Computed values

SnPbZrRuO6 [R3m], 1 + 1 superlattice; MACE-MPA-0 (machine-learned potential); ΔHf: -1.83 eV/atom
Pb2SiGeC4 [P3m1], periodic 2/2 multilayer; PBE; volume: 14.9 Å³/atom